Computed values

Crystal & Case & Theory & Remark & Infrared intensity (per cell, field normal to the surface) [km/mol] \\
\hline
α-cristobalite SiO2(101) with 4.9 single silanols per nm² & band of the skeletal bend at C bonded to Mo and O (mixed with the skeletal bend at Mo bonded to five C and O; the 3rd highest in wavenumber of 4 such; one mode per cell) at the reacting site after the step Mo(CO)6 → Mo(CO)5* + CO, 1.6 nm² cell & r²SCAN+rVV10 & not checked against measurements; the product may have lower forms & 0.6 \\
clean Si(100)-p(2×2) with buckled dimers & band of the Hf-Cl stretch of Cl bonded to Hf (mixed with the motion of the slab's own bonds; the lower in wavenumber of 2 such; one mode per cell) at the reacting site after the step HfCl4 → HfCl3* + Cl*, slab model with a cell area of 1.2 nm² & rev-vdW-DF2 & not checked against measurements; the product may have lower forms; less sure, as it couples to atoms that were held & 0.5 \\